compound  case  method  remark  nuclear quadrupole coupling constant C_Q of ⁷¹Ga [MHz]  asymmetry parameter of the nuclear quadrupole interaction
underdense amorphous InGaZnO4 of density 5.53 g/cm³  Ga atom (bonded to 4 O; 3.61 Å from the defect) at an O vacancy (charge +2; the missing O was bonded to 3 In and 1 Ga; nearest metals Ga at 2.1 Å, In at 2.3 Å, In at 2.6 Å, In at 2.6 Å and Ga at 3.3 Å)  r2SCAN meta-GGA  such values missed their lab check; a learned potential made the glass; includes a lasting rearrangement of the glass; the sign means little, as η is near 1  -27.7  0.99